Computed values

tetragonal ZrTiCl₄F₂ (I4/mmm); DFT-PBEsol; isotropic Poisson ratio (VRH): 0.288; polycrystalline longitudinal sound velocity: 5.884 km/s; transverse elastic wave velocity in the polycrystal: 3.210 km/s; Debye temperature from elastic constants: 369.1 K